Computed values

Calculations on one Mg atom on free-standing pristine monolayer InSe with rev-vdW-DF2 on r²SCAN+rVV10 geometries (remark: the same calculation in r2SCAN+rVV10 missed its lab check) yield a binding energy at the global-minimum site with respect to the free atom, positive if bound of 0.62 eV.
Calculations on one Bi atom on free-standing monolayer graphene with a single-hexagon pore of six missing atoms with RPBE on r²SCAN+rVV10 geometries (remark: the same calculation in r2SCAN+rVV10 missed its lab check) yield a binding energy at the global-minimum site with respect to the free atom, positive if bound of 5.29 eV and a lowest-energy-site energy with respect to an adatom on the pristine monolayer of -5.41 eV.